Compound  System  Method  Substitution energy E<sub>sub</sub> [eV]
PtPdTe3S  Ni substituting for Pt in a sheet, 1 in 4  SCAN+rVV10  0.8